DFT results

crystal & system & method & remark & result \\
\hline
amorphous SiO$_{2}$ with 4.1 OH/nm² & reaction [C5H9O2]* + Hf(NMe2)4 → NMe2* + [C5H9O2]Hf(NMe2)3 (Hf(NMe2)4 = tetrakis(dimethylamido)hafnium) at a full inhibitor layer of pivalic acid (bound by tBuCOOH + OH* → C5H9O2* + H2O; 2.8 per nm²), 1.45 nm² surface unit cell & ωB97M-V//r2SCAN+rVV10 & not checked against measurements; an unconfirmed saddle; one patch of a glass that a learned potential made; the slab has a lower form & energy of the transition state with respect to the separated reactants 0.49 eV; surface reaction barrier starting from the adsorbed state 1.33 eV \\
clean (111) facet of Cu & reaction CoCp2 → Co(C5H5)* + C5H5* (CoCp2 = bis(cyclopentadienyl)cobalt) at a full inhibitor layer of acetylacetone (enol) (bound by Hacac → C5H7O2* + ½ H2; 2.7 per nm²), 1.48 nm² surface unit cell & rev-vdW-DF2//r2SCAN+rVV10 & not checked against measurements; a spectator ligand has slipped on or left its metal; from a constrained structure, not a true saddle; the inhibitors move aside, over an unknown barrier & energy of the transition state with respect to the separated reactants 1.33 eV; surface reaction barrier starting from the adsorbed state 1.99 eV; inhibitor-induced shift in transition-state energy (inhibited minus uninhibited surface, each at its best site) 0.58 eV \\
clean (110) facet of W & reaction HfCp(NMe2)3 → C11H22HfN3* + H* (by C-H scission; HfCp(NMe2)3 = (cyclopentadienyl)tris(dimethylamido)hafnium) at a full inhibitor layer of iodoethane (bound by EtI → C2H4* + I* + ½ H2; 2.7 per nm²), 1.48 nm² surface unit cell & rev-vdW-DF2//r2SCAN+rVV10 & not checked against measurements; an unconfirmed saddle; the inhibitors move aside, over an unknown barrier & energy of the transition state with respect to the separated reactants 0.20 eV; surface reaction barrier starting from the adsorbed state 0.85 eV; inhibitor-induced shift in transition-state energy (inhibited minus uninhibited surface, each at its best site) 2.86 eV \\
glassy Si$_{3}$N$_{4}$ & reaction Si-N + H2 → Si-H + H-N of one molecule with one Si-N bond, at one 1.66 Å bond selected for low transition-state and product energies, attacked Si coordinated by 4 N, leaving N by 2 Si, Si–N–Si angle 113° & rev-vdW-DF2 on r2SCAN+rVV10 geometries & barely checked against measurements; a learned potential made the glass; probably about 0.2 eV too low, to judge by coupled cluster on molecules; the attacked bond doesn't fully break & saddle-point energy (isolated molecule + pristine glass taken as zero) 1.77 eV; reaction barrier measured from the molecule's most stable state beside the bond 0.17 eV \\
bare Ru(0001) & reaction [C2F3O2]* + HfCl4 → Cl* + [C2F3O2]HfCl3* at a full inhibitor layer of CF3COOH (bound by CF3COOH → C2O2F3* + ½ H2; 6.3 per nm²), less one molecule per cell,, 1.57 nm² cell & rev-vdW-DF2//r2SCAN+rVV10 & not checked against measurements; the top may be a constrained point on the way into the layer & energy of the transition state with respect to the separated reactants 0.96 eV \\
native copper oxide modeled as Cu$_{2}$O(100) with 5.6 bridging OH nm⁻² & reaction Ru(tmm)(CO)3 → Ru(tmm)(CO)2* + CO (Ru(tmm)(CO)3 = tricarbonyl(trimethylenemethane)ruthenium) at a full inhibitor layer of (dimethylamino)trimethylsilane (bound by SiMe3(NMe2) + H* → SiC3H9* + C2H7N; 2.8 per nm²), less one molecule per cell,, 1.43 nm² surface unit cell & rev-vdW-DF2//r2SCAN+rVV10 & not checked against measurements & energy of the transition state with respect to the separated reactants 1.43 eV; surface reaction barrier starting from the adsorbed state 2.01 eV; inhibitor-induced shift in transition-state energy (inhibited minus uninhibited surface, each at its best site) 0.51 eV; ΔE$_{r}$ for forming the adsorbed products from the non-interacting reactants 1.18 eV; ΔE$_{rxn}$ (separated reactants → separated products) 1.13 eV \\
amorphous Al$_{2}$O$_{3}$ with 7.2 OH/nm² & reaction MoCl5 → MoCl4* + Cl* at a full inhibitor layer of 1,2,4-triazole (bound by triazole + OH* → C2H2N3* + H2O; 2.7 per nm²), 1.11 nm² surface unit cell & rev-vdW-DF2//r2SCAN+rVV10 & not checked against measurements; from a constrained structure, not a true saddle; one patch of a glass that a learned potential made; the slab has a lower form; the top may be a constrained point on the way into the layer & energy of the transition state with respect to the separated reactants -0.57 eV; surface reaction barrier starting from the adsorbed state 0.96 eV; inhibitor-induced shift in transition-state energy (inhibited minus uninhibited surface, each at its best site) 0.84 eV \\
amorphous HfO2 with 6.7 OH per nm² & reaction [C4H9S]* + HfCl4 → Cl* + [C4H9S]HfCl3 at a full inhibitor layer of butanethiol (bound by BuSH + OH* → C4H9S* + H2O; 3.3 per nm²), less one molecule per cell,, 1.19 nm² cell & HSE06-D3(BJ)//r2SCAN+rVV10 & not checked against measurements; from a constrained structure, not a true saddle; one patch of a glass that a learned potential made; the constraint may raise the top & energy of the transition state with respect to the separated reactants -1.21 eV; surface reaction barrier starting from the adsorbed state 0.71 eV \\
borosilicate glass with an atomic ratio B:Si = 4:15 (modeled as Si$_{30}$B$_{8}$O$_{72}$) & reaction Si-O + H2O → Si-OH + H-O of one molecule with one Si-O bond, at a typical Si–O–Si linkage of 136°, breaking bond 1.62 Å, target Si bonded to 4 O, leaving O to 2 Si & r2SCAN+rVV10 & barely checked against measurements; the glass is a bond-switching model; probably about 0.2 eV too low, to judge by coupled cluster on molecules; the highest of 2 saddles & saddle-point energy (isolated molecule + pristine glass taken as zero) 1.23 eV; reaction barrier measured from the molecule's most stable state beside the bond 1.32 eV \\
bare TiN(100) surface & reaction [C4H9S]* + MoOF4 → F* + [C4H9S]MoOF3* at a full inhibitor layer of butanethiol (bound by BuSH → C4H9S* + ½ H2; 5.6 per nm²), 1.78 nm² surface unit cell & r2SCAN+rVV10 & not checked against measurements; from a constrained structure, not a true saddle; the reference layer relaxed to a lower form; the top may be a constrained point on the way into the layer & energy of the transition state with respect to the separated reactants 0.47 eV \\
clean (110) facet of Mo & reaction MoO2(acac)2 → C10H13MoO6* + H* (by C-H scission; MoO2(acac)2 = bis(acetylacetonato)dioxomolybdenum) at a full inhibitor layer of bis(dimethylamino)dimethylsilane (bound by SiMe2(NMe2)2 → SiC6H17N2* + ½ H2; 2.0 per nm²), less one molecule per cell,, 1.54 nm² surface unit cell & rev-vdW-DF2//r2SCAN+rVV10 & not checked against measurements & energy of the transition state with respect to the separated reactants -4.37 eV; surface reaction barrier starting from the adsorbed state 0.67 eV; inhibitor-induced shift in transition-state energy (inhibited minus uninhibited surface, each at its best site) 1.46 eV; ΔE$_{r}$ for forming the adsorbed products from the non-interacting reactants -5.12 eV \\
a-Si:H with 10 at.% H (H$_{12}$Si$_{108}$ model) & reaction Si-H + H2 → Si-H + H2 of one molecule with one Si-H bond, at one 1.5 Å bond picked for a low product, with the attacked Si bonded to 1 H and 3 Si, and the leaving H to 1 Si & rev-vdW-DF2 on r2SCAN+rVV10 geometries & barely checked against measurements; a learned potential made the glass; other bonds change too; some cells of the glass have a lower form; probably about 0.2 eV too low, to judge by coupled cluster on molecules; counted from a lower form of the glass & saddle-point energy (isolated molecule + pristine glass taken as zero) 2.38 eV \\
amorphous Si$_{44}$N$_{62}$H$_{26}$ (a model of SiN:H at 20 at.% H concentration) & reaction Si-H + H2O → Si-OH + H2 of one molecule with one Si-H bond, on average for 3 bonds taken as representative & PBE0-D3(BJ) on r2SCAN+rVV10 geometries & barely checked against measurements; the glass is a bond-switching model; probably about 0.2 eV too low, to judge by coupled cluster on molecules & saddle-point energy (isolated molecule + pristine glass taken as zero) 1.58 eV; reaction barrier measured from the molecule's most stable state beside the bond 2.28 eV \\
hydroxylated monoclinic ZrO2(-111), with 4.5 bridging OH per nm² & reaction [C6H6N]* + Hf(NMe2)4 → NMe2* + [C6H6N]Hf(NMe2)3* (Hf(NMe2)4 = tetrakis(dimethylamido)hafnium) at a full inhibitor layer of aniline (bound by aniline + OH* → C6H6N* + H2O; 2.3 per nm²), 1.33 nm² cell & optB88-vdW//r2SCAN+rVV10 & not checked against measurements; from a constrained structure, not a true saddle; the top may be a constrained point on the way into the layer & energy of the transition state with respect to the separated reactants -0.70 eV \\
fluorine-doped silicate glass (SiOF) with 7 at% F (Si$_{36}$F$_{8}$O$_{68}$ supercell) & reaction Si-F + NH3 → Si-NH2 + HF of one molecule with one Si-F bond, on average for 3 bonds taken as representative & r2SCAN on r2SCAN+rVV10 geometries & barely checked against measurements; the glass is a bond-switching model; probably about 0.2 eV too low, to judge by coupled cluster on molecules & saddle-point energy (isolated molecule + pristine glass taken as zero) 1.06 eV; reaction barrier measured from the molecule's most stable state beside the bond 1.31 eV \\